Computed values

Q: What does HISS give for a Si dangling bond (backed by three O) with added OH near the interface of SiO2 on Si0.75Ge0.25(001) strained to Si (3.6 Å into the a-SiO2 from interface 2) (remark: one site in one model; the site was built around H, so may be tight; a lower structure may be missing; not checked against measurements)?
A: The Eb (positive if bound) relative to an isolated OH radical at fixed charge 0 is 5.98 eV, the Eb (positive = bound) vs. free OH radical, EF = E_VBM of Si0.75Ge0.25 is 5.97 eV, the energy to remove the bound OH as a free radical, with EF at mid-gap of Si0.75Ge0.25 is 5.98 eV and the binding energy (positive if bound) relative to a free OH radical, Fermi level at the CBM of Si0.75Ge0.25 is 5.98 eV.